Q: What does DFT-r2SCAN give for monoclinic Ca6P2NS (space group P2_1/c)?
A: The plasma energy ħω_p is 0.68 eV, the square root of the mean-square Fermi velocity is 1.66 ×10⁵ m/s, the ρ_0λ product is 188 ×10⁻¹⁶ Ω m², the lowest free-carrier plasma energy is 0.53 eV, the plasma frequency along the direction where it is highest is 0.86 eV and the resistivity × MFP along the best axis is 118 ×10⁻¹⁶ Ω m².

Task: estimate the DFT-r2SCAN result for Y6Ru5Cu (space group Immm).
Answer: plasma energy ħω_p 4.83 eV, square root of the mean-square Fermi velocity 5.70 ×10⁵ m/s, ρ_0λ product 12.8 ×10⁻¹⁶ Ω m², lowest free-carrier plasma energy 4.78 eV, plasma frequency along the direction where it is highest 4.90 eV and resistivity × MFP along the best axis 12.2 ×10⁻¹⁶ Ω m²

Q: What does DFT-r2SCAN give for orthorhombic Y2Ni5Pt5 (space group Pmmm)?
A: The plasma energy ħω_p is 4.32 eV, the square root of the mean-square Fermi velocity is 4.07 ×10⁵ m/s, the ρ_0λ product is 12.4 ×10⁻¹⁶ Ω m², the lowest free-carrier plasma energy is 3.72 eV, the plasma frequency along the direction where it is highest is 5.06 eV and the resistivity × MFP along the best axis is 9.27 ×10⁻¹⁶ Ω m².

Q: What does DFT-r2SCAN give for tetragonal Ta2NbGa (space group P4/mmm)?
A: The plasma energy ħω_p is 4.15 eV, the square root of the mean-square Fermi velocity is 5.30 ×10⁵ m/s, the ρ_0λ product is 16.3 ×10⁻¹⁶ Ω m², the lowest free-carrier plasma energy is 3.85 eV, the plasma frequency along the direction where it is highest is 4.69 eV and the resistivity × MFP along the best axis is 13.2 ×10⁻¹⁶ Ω m².

Task: estimate the DFT-r2SCAN result for tetragonal LaNiRhGaP (space group P4/nmm).
Answer: plasma energy ħω_p 3.72 eV, square root of the mean-square Fermi velocity 3.93 ×10⁵ m/s, ρ_0λ product 15.2 ×10⁻¹⁶ Ω m², lowest free-carrier plasma energy 3.08 eV, plasma frequency along the direction where it is highest 4.00 eV and resistivity × MFP along the best axis 13.0 ×10⁻¹⁶ Ω m²

Q: What does DFT-r2SCAN give for rhombohedral Y2Ga3Al3 (space group R-3m)?
A: The plasma energy ħω_p is 3.40 eV, the square root of the mean-square Fermi velocity is 5.27 ×10⁵ m/s, the ρ_0λ product is 25.1 ×10⁻¹⁶ Ω m², the lowest free-carrier plasma energy is 3.18 eV, the plasma frequency along the direction where it is highest is 3.81 eV and the resistivity × MFP along the best axis is 21.2 ×10⁻¹⁶ Ω m².

Task: estimate the DFT-r2SCAN result for Sc3Ru4Al (space group Pmmm).
Answer: plasma energy ħω_p 5.17 eV, square root of the mean-square Fermi velocity 4.39 ×10⁵ m/s, ρ_0λ product 9.14 ×10⁻¹⁶ Ω m², lowest free-carrier plasma energy 4.34 eV, plasma frequency along the direction where it is highest 6.29 eV and resistivity × MFP along the best axis 7.11 ×10⁻¹⁶ Ω m²

Task: estimate the DFT-r2SCAN result for hexagonal Sc4ZnGeC2 (space group P-6m2).
Answer: plasma energy ħω_p 3.84 eV, square root of the mean-square Fermi velocity 6.17 ×10⁵ m/s, ρ_0λ product 22.9 ×10⁻¹⁶ Ω m², lowest free-carrier plasma energy 0.70 eV, plasma frequency along the direction where it is highest 4.68 eV and resistivity × MFP along the best axis 15.7 ×10⁻¹⁶ Ω m²

Q: What does r²SCAN+U+rVV10 give for monoclinic NaMo2O2Cl6 (space group C2/m)?
A: The plasma energy ħω_p is 1.89 eV, the square root of the mean-square Fermi velocity is 3.50 ×10⁵ m/s, the ρ_0λ product is 60.6 ×10⁻¹⁶ Ω m², the lowest free-carrier plasma energy is 0.02 eV, the plasma frequency along the direction where it is highest is 3.26 eV and the resistivity × MFP along the best axis is 21.1 ×10⁻¹⁶ Ω m².

Q: What does DFT-r2SCAN give for monoclinic RhPt3Sb4 (space group P2/m)?
A: The plasma energy ħω_p is 5.64 eV, the square root of the mean-square Fermi velocity is 7.46 ×10⁵ m/s, the ρ_0λ product is 12.5 ×10⁻¹⁶ Ω m², the lowest free-carrier plasma energy is 5.34 eV, the plasma frequency along the direction where it is highest is 5.90 eV and the resistivity × MFP along the best axis is 11.4 ×10⁻¹⁶ Ω m².

Task: estimate the DFT-r2SCAN result for orthorhombic Sc2InO (space group Cmcm).
Answer: plasma energy ħω_p 2.75 eV, square root of the mean-square Fermi velocity 3.48 ×10⁵ m/s, ρ_0λ product 24.1 ×10⁻¹⁶ Ω m², lowest free-carrier plasma energy 1.75 eV, plasma frequency along the direction where it is highest 3.53 eV and resistivity × MFP along the best axis 14.7 ×10⁻¹⁶ Ω m²

Q: What does DFT-r2SCAN give for hexagonal Ti6MnGe2 (space group P-62m)?
A: The plasma energy ħω_p is 2.87 eV, the square root of the mean-square Fermi velocity is 2.60 ×10⁵ m/s, the ρ_0λ product is 16.3 ×10⁻¹⁶ Ω m², the lowest free-carrier plasma energy is 1.85 eV, the plasma frequency along the direction where it is highest is 4.23 eV and the resistivity × MFP along the best axis is 7.73 ×10⁻¹⁶ Ω m².

Q: What does DFT-r2SCAN give for monoclinic Ag7ZnAl4 (space group C2/m)?
A: The plasma energy ħω_p is 7.31 eV, the square root of the mean-square Fermi velocity is 12.6 ×10⁵ m/s, the ρ_0λ product is 11.9 ×10⁻¹⁶ Ω m², the lowest free-carrier plasma energy is 6.66 eV, the plasma frequency along the direction where it is highest is 7.74 eV and the resistivity × MFP along the best axis is 10.6 ×10⁻¹⁶ Ω m².

Task: estimate the DFT-r2SCAN result for rhombohedral AgAl6 (space group R-3m).
Answer: plasma energy ħω_p 8.50 eV, square root of the mean-square Fermi velocity 12.0 ×10⁵ m/s, ρ_0λ product 8.67 ×10⁻¹⁶ Ω m², lowest free-carrier plasma energy 7.88 eV, plasma frequency along the direction where it is highest 8.79 eV and resistivity × MFP along the best axis 8.21 ×10⁻¹⁶ Ω m²

Q: What does r²SCAN+rVV10 give for rhombohedral GaCr3VTe8 (space group R3m)?
A: The plasma energy ħω_p is 0.59 eV, the square root of the mean-square Fermi velocity is 2.21 ×10⁵ m/s, the ρ_0λ product is 428 ×10⁻¹⁶ Ω m², the lowest free-carrier plasma energy is 0.54 eV, the plasma frequency along the direction where it is highest is 0.62 eV and the resistivity × MFP along the best axis is 411 ×10⁻¹⁶ Ω m².

Q: What does DFT-r2SCAN give for hexagonal PrPdPb (space group P-62m)?
A: The plasma energy ħω_p is 2.49 eV, the square root of the mean-square Fermi velocity is 3.91 ×10⁵ m/s, the ρ_0λ product is 31.9 ×10⁻¹⁶ Ω m², the lowest free-carrier plasma energy is 2.12 eV, the plasma frequency along the direction where it is highest is 3.11 eV and the resistivity × MFP along the best axis is 20.8 ×10⁻¹⁶ Ω m².

Q: What does DFT-r2SCAN give for tetragonal BaCa2Zn3 (space group P4/mmm)?
A: The plasma energy ħω_p is 4.67 eV, the square root of the mean-square Fermi velocity is 5.72 ×10⁵ m/s, the ρ_0λ product is 14.4 ×10⁻¹⁶ Ω m², the lowest free-carrier plasma energy is 3.66 eV, the plasma frequency along the direction where it is highest is 5.10 eV and the resistivity × MFP along the best axis is 12.2 ×10⁻¹⁶ Ω m².

Task: estimate the DFT-r2SCAN result for tetragonal Au4GaAl (space group P4/mmm).
Answer: plasma energy ħω_p 7.13 eV, square root of the mean-square Fermi velocity 11.3 ×10⁵ m/s, ρ_0λ product 11.5 ×10⁻¹⁶ Ω m², lowest free-carrier plasma energy 6.02 eV, plasma frequency along the direction where it is highest 7.62 eV and resistivity × MFP along the best axis 10.2 ×10⁻¹⁶ Ω m²

Task: estimate the r²SCAN+rVV10 result for Er6MnBi2 (space group P-62m).
Answer: plasma energy ħω_p 1.61 eV, square root of the mean-square Fermi velocity 2.70 ×10⁵ m/s, ρ_0λ product 57.2 ×10⁻¹⁶ Ω m², lowest free-carrier plasma energy 1.30 eV, plasma frequency along the direction where it is highest 2.09 eV and resistivity × MFP along the best axis 37.0 ×10⁻¹⁶ Ω m²

Task: estimate the DFT-r2SCAN result for YCoC2 (space group Amm2).
Answer: plasma energy ħω_p 2.15 eV, square root of the mean-square Fermi velocity 2.48 ×10⁵ m/s, ρ_0λ product 28.5 ×10⁻¹⁶ Ω m², lowest free-carrier plasma energy 1.96 eV, plasma frequency along the direction where it is highest 2.35 eV and resistivity × MFP along the best axis 21.7 ×10⁻¹⁶ Ω m²

Q: What does DFT-r2SCAN give for orthorhombic YNi3Ga2 (space group Cmmm)?
A: The plasma energy ħω_p is 5.18 eV, the square root of the mean-square Fermi velocity is 4.57 ×10⁵ m/s, the ρ_0λ product is 9.31 ×10⁻¹⁶ Ω m², the lowest free-carrier plasma energy is 5.08 eV, the plasma frequency along the direction where it is highest is 5.38 eV and the resistivity × MFP along the best axis is 8.60 ×10⁻¹⁶ Ω m².

Q: What does DFT-r2SCAN give for tetragonal Hf2Rh2Sn (space group P4/mbm)?
A: The plasma energy ħω_p is 3.21 eV, the square root of the mean-square Fermi velocity is 5.43 ×10⁵ m/s, the ρ_0λ product is 28.1 ×10⁻¹⁶ Ω m², the lowest free-carrier plasma energy is 2.67 eV, the plasma frequency along the direction where it is highest is 4.08 eV and the resistivity × MFP along the best axis is 19.1 ×10⁻¹⁶ Ω m².

Q: What does DFT-r2SCAN give for monoclinic Ca3AgSn3 (space group C2/m)?
A: The plasma energy ħω_p is 2.50 eV, the square root of the mean-square Fermi velocity is 5.25 ×10⁵ m/s, the ρ_0λ product is 43.5 ×10⁻¹⁶ Ω m², the lowest free-carrier plasma energy is 1.37 eV, the plasma frequency along the direction where it is highest is 3.42 eV and the resistivity × MFP along the best axis is 25.2 ×10⁻¹⁶ Ω m².

Q: What does DFT-r2SCAN give for D024 HfPt3?
A: The plasma energy ħω_p is 2.07 eV, the square root of the mean-square Fermi velocity is 5.62 ×10⁵ m/s, the ρ_0λ product is 70.6 ×10⁻¹⁶ Ω m², the lowest free-carrier plasma energy is 1.87 eV, the plasma frequency along the direction where it is highest is 2.43 eV and the resistivity × MFP along the best axis is 47.2 ×10⁻¹⁶ Ω m².